Simulation summary

Within DFT (LDA), MgBeCl₄ (magnesium beryllium chloride) (I4̄, no. 82) is found to have a TD-DFT optical penetration depth δp at λ = 30.4 nm of 386.9 nm, a TD-DFT optical penetration depth δp at λ = 58.4 nm of 12.7 nm, a R(30.4 nm) from TDDFT of 0.25 %, a R(58.4 nm) from TDDFT of 7.6 % and an attenuation length at λ = 30.4 nm normalized to its value at λ = 58.4 nm of 30.4.